Computed values

Q: What does ωB97M-V//PBE0-D3(BJ) give for gaseous TiH?
A: The broken-symmetry doublet–quartet energy difference, E(BS doublet) − E(quartet) is 34.2 kJ mol⁻¹.

Task: estimate the rev-vdW-DF2 result for Si3H8* on Si-terminated TaSi2(10-12) (remark: some starts fell apart, so it may be short-lived).
Answer: shortest bond from adsorbate Si to surface Si 2.63 Å, closest Si(ads)–Ta(surf) contact 2.71 Å, closest H(ads)–Ta(surf) contact 1.89 Å, d_max(Si-H) within the adsorbate 1.73 Å and max. Si-Si bond length (adsorbate) 2.38 Å

Task: estimate the transition-state theory with Eckart tunneling on r2SCAN-D4//ωB97X-D3(BJ) result for the gas-phase reaction Al(CH3CH(CH3)O)(CH3)2 + HOSiH2OSiH2OH → Al(OSiH2OSiH2OH)(CH3)2 + CH3CH(CH3)OH (path: proton relay through the neighboring OH; second reactant: a molecular model of a pair of neighbouring silanols; surface modeled: silica) (remark: not checked against measurements; in ωB97M-V at 300 °C it's limited by collisions, so only an upper bound; the direct proton transfer may be lower; overstated, as the saddle lies below the reactants).
Answer: log10 of the bimolecular rate constant in cm³/(molecule·s) at 100 °C (high-pressure limit) -9.5, log10 of the bimolecular rate constant in cm³/(molecule·s) at 200 °C (high-pressure limit) -9.5, log10 of the bimolecular rate constant in cm³/(molecule·s) at 300 °C (high-pressure limit) -9.4 and log10 of the bimolecular rate constant in cm³/(molecule·s) at 400 °C (high-pressure limit) -9.6

Q: What does transition-state theory on rev-vdW-DF2//r2SCAN+rVV10 give for the reaction H* + H* → H2(g) (recombinative desorption) at neighbouring atoms of two dimers in one row (Si-H and Si-H) on H-covered Si(001)-2×1, with one Sn atom as the first atom's partner in its dimer (2.36 nm² cell) (remark: r2SCAN+rVV10 missed its lab check on barriers)?
A: The log k (base 10, s⁻¹), 400 °C is -1.3, the log k (base 10, s⁻¹), 600 °C is 2.3, the log k (base 10, s⁻¹), 800 °C is 4.5 and the log k (base 10, s⁻¹), 1000 °C is 6.1.